Calculations on ordered Hf0.125Zr0.875 (Immm, #71) with r²SCAN yield a density of 7.34 g/cm^3, an energy above the lowest-energy combination of other phases of 36 meV/atom, a cohesive energy of the solid of 5.75 eV/atom and a total density of states (TDOS) at EF of 1.01 per eV per atom. With r²SCAN, we obtain for Au (non-spin-polarized) a density of 18.64 g/cm^3, a cohesive energy of the solid of 3.39 eV/atom and a total density of states (TDOS) at EF of 0.267 per eV per atom. Experiment gives Au (Fm-3m) a density of 19.3 g/cm³ (pure) and a cohesive energy of 3.82 eV per atom (heat of atomization). With r²SCAN+rVV10, we obtain for Bi4O7 (P-1, #2) a density of 9.32 g/cm^3, an energy above the lowest-energy combination of other phases of -9 meV/atom and a cohesive energy of the solid of 4.00 eV/atom. Calculations on ZrMoO4 (P2/c, #13) with r²SCAN yield a density of 5.80 g/cm^3, an energy above the lowest-energy combination of other phases of 143 meV/atom and a cohesive energy of the solid of 6.56 eV/atom. With r²SCAN, we obtain for CaHg(CO3)2 (R-3) a density of 4.88 g/cm^3, an energy above the lowest-energy combination of other phases of -4 meV/atom and a cohesive energy of the solid of 5.21 eV/atom. Calculations on Zr3SiO (Cmcm) with r²SCAN+rVV10 yield a density of 6.44 g/cm^3, an energy above the lowest-energy combination of other phases of 16 meV/atom, a cohesive energy of the solid of 6.80 eV/atom and a total density of states (TDOS) at EF of 0.33 per eV per atom. Calculations on chalcopyrite ZnGeAs2 (I-42d) with r²SCAN+rVV10 yield a density of 5.37 g/cm^3, an energy above the lowest-energy combination of other phases of -65 meV/atom and a cohesive energy of the solid of 3.18 eV/atom. As measured, it has a density of 5.32 g/cm³ (chalcopyrite). With r²SCAN, we obtain for Y2CuSe (Cmcm) a density of 5.78 g/cm^3, an energy above the lowest-energy combination of other phases of 13 meV/atom, a cohesive energy of the solid of 4.81 eV/atom and a total density of states (TDOS) at EF of 0.52 per eV per atom.